DFT results

1. a 4-atom Ir cluster on α-cristobalite SiO2(101) with 4.9 Si-CH3 per nm², lowest form found, unreacted with the surface: rev-vdW-DF2 (remark: the same calculation in r2SCAN+rVV10 missed its lab check; rests on an intact structure that is metastable against reacting with the surface; a cluster changed between flat and heaped in this method) per-atom dissociation energy of the supported cluster into isolated adatoms 3.63 eV, energy to remove one atom from the cluster as an isolated adatom 5.17 eV, formation energy per atom with respect to bulk metal 3.62 eV, E_b/n relative to isolated gas-phase atoms (positive = bound) 4.09 eV, reaction energy for dissociation into adsorbed fragments of 2 and 2 atoms 4.82 eV
2. amorphous gallium zinc oxide with an atomic Ga:Zn ratio of 1:2, Zn atom (bonded to 4 O; 2.63 Å from the defect) at an O vacancy holding two H (charge +2; as one H on metal and a hydroxyl; the missing O was bonded to 1 Ga and 3 Zn; nearest metals Ga at 1.9 Å, Zn at 1.9 Å, Zn at 2.1 Å, Zn at 2.8 Å and Zn at 3.3 Å): r²SCAN (remark: such values missed their lab check; a learned potential made the glass) ⁶⁷Zn C_Q 13.3 MHz, asymmetry η_Q of the quadrupole coupling tensor 0.36
3. aminated monoclinic HfO2(001), with 3.8 bridging NH2 and 3.8 bridging OH per nm², band of the wag of NH2 bonded to two Hf (mixed with the twist of NH2 bonded to two Hf; 4 modes per cell), 1.1 nm² cell: rev-vdW-DF2 (remark: such values missed their lab check in r2SCAN+rVV10) intensity-weighted mean harmonic frequency 706 cm⁻¹
4. bare (0001) face of ruthenium, reaction Ru(tmm)(CO)3 → Ru(tmm)(CO)3* (between the inhibitors; Ru(tmm)(CO)3 = tricarbonyl(trimethylenemethane)ruthenium) at a full inhibitor layer of acetylacetone (enol) (bound by Hacac → C5H7O2* + ½ H2; 2.5 per nm²), less one molecule per cell,, 10 Pa gas pressure, 1.57 nm² cell: transition-state theory on rev-vdW-DF2//r2SCAN+rVV10 (remark: not checked against measurements; from a constrained structure, not a true saddle; the top may be a constrained point on the way into the layer; with estimated vibrations) base-10 logarithm of the per-site net rate in s⁻¹ at 150 °C, assuming no competing reactions 3.0, base-10 logarithm of the per-site net rate in s⁻¹ at 250 °C, assuming no competing reactions 2.3, base-10 logarithm of the per-site net rate in s⁻¹ at 350 °C, assuming no competing reactions 1.8
5. P21/c monoclinic phase of HfO2 with Sc dopants on 6.25% of cation sites and Ta co-dopants on 6.25%, σ = 0, single SQS configuration, Hf28Sc2Ta2O64: r²SCAN direction-averaged clamped-strain static permittivity 18.2, ε_min^S (static, smallest principal value) 14.9, intermediate principal value of the clamped static dielectric tensor 19.0, highest principal static relative permittivity at constant strain 20.7
6. an O vacancy in a stack of monoclinic HfO2(001) between TaC(001) electrodes, 6.3 Å from the electrode's outer plane at interface 2, in the monoclinic HfO2, at a site bonded to 3 Hf, 7.5×10¹³ per cm²: r²SCAN (remark: one site in one model) charge state at the electrode Fermi level 0.00 e, Bader electrons gained by the electrode from the defect 0.00, shortest Hf–Hf interatomic distance across the vacancy 3.31 Å
7. amorphous indium zinc oxide with an atomic In:Zn ratio of 1:1, O atom (bonded to 3 In and 1 Zn at 1.90 to 2.32 Å), defect-free quenched configuration #2: LAK on r2SCAN geometries (remark: such values missed their lab check; a learned potential made the glass) ¹⁷O quadrupolar coupling constant C_Q 1.38 MHz
8. PdScSi in Pnma, geometry optimized at the r²SCAN level, axis convention b < a < c: GGA-PBEsol ballistic conductance per unit area across the (111) plane 0.502 ×10¹⁵ S/m²
9. dissociation of adsorbed TiF into adsorbed Ti and F atoms on the Si-terminated (021) surface of C49-TiSi2 (lattice constants a < c < b): RPBE//rev-vdW-DF2 (remark: this method puts whole depositions too far uphill) energy change of the surface reaction, each species adsorbed on its own 1.05 eV
10. Ni(CO) + PH3 dissociation channel of the isolated Ni(CO)(PH3) molecule: B2GP-PLYP-D3(BJ)//ωB97X-D3(BJ) (remark: not checked against measurements) BDE(0 K) 1.70 eV
11. SiHMe3 adsorbed on bare monoclinic ZrO2(-111), non-dissociative adsorption, θ = 0.75 nm⁻²: r2SCAN+rVV10 (remark: at best metastable, as a reacted form is lower in r2SCAN+rVV10) shortest H-Zr bond length between adsorbate and surface 2.21 Å, maximum adsorption-induced Si–H bond length change 0.021 Å, maximum adsorption-induced Si–C bond length change -0.012 Å
12. MoF5 adsorbed on H-precovered Mo(110) with 10.7 H atoms per nm², 1.12 nm² of surface per periodic cell: rev-vdW-DF2 (remark: this method missed its lab check on clean surfaces; an adsorbed state may be short-lived) adsorption energy (negative values indicate binding) -3.18 eV
13. bare (110) face of tungsten, reaction AlMe3 → C3H8Al* + H* (by C-H scission; AlMe3 = trimethylaluminium) at a full inhibitor layer of (dimethylamino)trimethylsilane (bound by SiMe3(NMe2) → SiC5H14N* + ½ H2; 2.0 per nm²), cell footprint 1.48 nm²: rev-vdW-DF2//r2SCAN+rVV10 (remark: not checked against measurements; other bonds change too; the top may be a constrained point on the way into the layer) transition-state level, with the zero of energy at the separated reactants -0.10 eV, shift of the transition-state energy by the inhibitor, inhibited less uninhibited surface, each at its best site 1.31 eV
14. GaInZnO4 in R3m, Pb at the Ga position (PbGa): r²SCAN (remark: this charge state isn't settled) nearest-neighbor Pb-O distance (charge state 0) 2.16 Å, displacement of Pb from the lattice site in charge state 0 0.06 Å
15. vacant N site near the interface of Si3N4 on both polar faces of GaN, interface 2, GaN (000-1) (N face)/amorphous Si3N4, d = 4.0 Å into the Si3N4, site bonded to 3 Si atoms: HSE06 (remark: one site in one model) M_tot (spin) for charge state +3 0.00 μ_B, shortest Si-Si distance across the vacancy in charge state +3 2.96 Å
16. initially clean TiN(100) with 5.6 nm⁻² of N replaced, each by 2 O, simulation cell with a 0.71 nm² cross-section parallel to the surface: r2SCAN+rVV10 (remark: a rebuilt layer, which a real surface needn't reach) initial-state mean Bader charge of the surface titanium atoms that go on to bond 1 added O 1.79 e, post-modification mean Bader charge of surface Ti bound to 1 added O 1.89 e, mean d(Ti–N) of intact back bonds, pre-modification, surface Ti receiving 1 added O 2.107 Å, mean bond distance from surface Ti carrying 1 added O to its back-bonded N neighbors, intact bonds, after modification 2.120 Å
17. hcp Re (30-31)[1-210] symmetric tilt boundary: r²SCAN (remark: may depend on the cell's size) shortest rhenium-rhenium distance 2.45 Å
18. RhSi in P213: RPBE (remark: not checked against measurements) Schottky formation energy per f.u. (isolated vacancies) 2.04 eV, antisite pair formation energy (non-interacting defects) 5.26 eV, formation energy of an Rh Frenkel pair (isolated vacancy and interstitial) 4.76 eV, formation energy of an Si Frenkel pair (isolated vacancy and interstitial) 6.08 eV
19. amorphous indium zinc oxide with an atomic In:Zn ratio of 1:5, O atom (bonded to 4 Zn; 3.12 Å from the defect) at an O vacancy holding one H (charge +1; as H on metal; the missing O was bonded to 4 Zn; nearest metals Zn at 1.9 Å, Zn at 2.0 Å, Zn at 2.0 Å, Zn at 2.8 Å and Zn at 3.1 Å): LAK on r2SCAN geometries (remark: such values missed their lab check; a learned potential made the glass) ¹⁷O quadrupolar coupling constant C_Q 3.13 MHz
20. 4H-SiC, B interstitial defect (B_i), most stable geometry for each charge state: HSE06 (remark: not checked against measurements) relaxation volume of the defect with charge +3, electron chemical potential at the VBM 1.4 Å³, charge-state +3 relaxation volume, Fermi level pinned to the conduction band edge 2.6 Å³, linear strain dependence of the formation energy under in-plane biaxial tension on (001), defect charge +3, Fermi level pinned at the valence band edge -147 meV/%, dE_f/dε (uniaxial stress ∥ [100], tensile ε > 0, q = +3, E_F = E_VBM) -58 meV/%
21. La_i in amorphous LaAlO3, charge +2, Fermi level at the gap centre, ⟨lowest-energy site⟩ averaged over the simulation cells: PBEsol on r2SCAN geometries (remark: not checked against measurements; a learned potential made the glass; charge or spin leaves the guest in some cells) insertion energy relative to bulk La -2.82 eV, formation energy with μ_La set to the energy of an isolated La atom -7.57 eV
22. amorphous indium gallium oxide with an atomic In:Ga ratio of 1:1, O atom (bonded to 1 In and 2 Ga; 3.45 Å from the defect) at an O vacancy (charge +2; the missing O was bonded to 1 In and 2 Ga; nearest metals Ga at 1.8 Å, In at 2.3 Å, Ga at 2.7 Å, Ga at 2.8 Å and In at 3.2 Å): r²SCAN (remark: not checked against measurements; a learned potential made the glass; includes a lasting rearrangement of the glass; without the cell's charged background, about 0.2 eV higher per unit of positive charge; with the core hole its sign may differ) ΔE_B(O 1s, initial state) with respect to the pristine-film O average -0.04 eV, initial-state O 1s core-level shift (CLS) from the same atom's binding energy in the pristine structure -0.12 eV
23. β-ZrF4 (100) surface, ligand transfer F* + AlCl(CH3)2 → Cl* + AlF(CH3)2, which hands Cl to a top Zr atom (originally bonded to 6 F), simulation cell with a 1.54 nm² cross-section parallel to the surface: r2SCAN+rVV10 Cl-Zr distance of the newly formed bond in the product 2.32 Å
24. bare CoSi2(111), ending in a Si-Co-Si trilayer, surface Si atom (bonded to 3 Co and 3 Si, and to Cl of the adsorbate; 0.1 Å below the adsorbate-free surface's top heavy atom) beside reacted Cl2 (split into 2 × Cl (on Co and Si)), coverage 0.91 per nm²: RPBE ΔSCF on r2SCAN+rVV10 geometries (remark: its lab check passed, but had no case like this; other products may be lower) binding energy E_b of the silicon 2p3/2 level with respect to the Fermi energy after calibration to one experimental line 99.66 eV, XPS chemical shift of Si 2p3/2 from the substrate component 0.16 eV
25. the aqueous equilibrium [CrF(H2O)5]²⁺ ⇌ [CrF(OH)(H2O)4]⁺ + H⁺: ωB97M-V/SMD//B3LYP-D4 with no outer waters and a literature proton hydration energy (remark: this method missed its lab check; the method's mean absolute error on like measurements is 4.1 log units) acid ionization constant (pK_a) at 25 °C -0.6, Δ_rG° at 25 °C -3.6 kJ mol⁻¹
26. gaseous MoH2Cl2⁺, quartet, rearranged, cation of: dichlorodihydridomolybdenum: r2SCAN-D4//ωB97X-D3(BJ) (remark: a ground state's spin is unsure) doublet-state electronic energy with respect to the quartet state -0.07 eV
27. gaseous Se(NCO)2: PBE0-D3(BJ) central-atom-to-ligand Se-N distance 1.838 Å, q(Se) of the central atom, IAO 0.61 e, central-atom Se charge from Bader charge analysis 0.91 e
28. one magnesium atom on an unsupported, defect-free monolayer of 1T-TiS2: rev-vdW-DF2 on r2SCAN+rVV10 geometries (remark: not checked against measurements) trans-sheet penetration energy barrier measured from the as-landed position 2.85 eV
29. 4H-SiC (space group P6₃mc) with 1.56% of the Si atoms replaced by Sb (7.6×10²⁰ cm⁻³), periodically repeated neutral dopants, h site coordinated by 4 C, r2SCAN lattice constants of the pristine host, site symmetry 3m, no SOC: TASK on r2SCAN geometries (remark: not checked against measurements; another form is close in energy, and other methods may prefer it) electron Fermi energy (E_F − E_c) from the unperturbed host band structure at the same carrier concentration 0.336 eV, rigid-band DOS at E_F of the host at the same n-type carrier concentration 5.2e+21 per eV per cm³
30. amorphous indium gallium oxide with an atomic In:Ga ratio of 2:1, In atom (bonded to 6 O at 2.13 to 2.44 Å), defect-free quenched configuration #1: LAK on r2SCAN geometries (remark: such values missed their lab check, which had only other elements; a learned potential made the glass) C_Q(¹¹⁵In) 187 MHz
31. HfF4 (100), reaction Hf* + F* + SiBr4(g) → HfBr* + SiFBr3(g) at a top Hf atom (originally bonded to 6 F), simulation cell with a 1.52 nm² cross-section parallel to the surface: HSE06-D3(BJ)//r2SCAN+rVV10 (remark: not checked against measurements) energy change on ligand uptake -0.28 eV
32. SrTl in Pm-3m, r2SCAN structure: GGA-PBEsol ⟨v_F⟩ 8.29 ×10⁵ m/s